DFT results

- Al(CH3CH(CH2)CH3)Cl adsorbed on Al-terminated Al3Ti(110): RPBE//rev-vdW-DF2 (remark: the same calculation in rev-vdW-DF2 missed its lab check) formation energy (reference phases: Al(s), CH$_4$(g), HCl(g), H$_2$(g)) 1.48 eV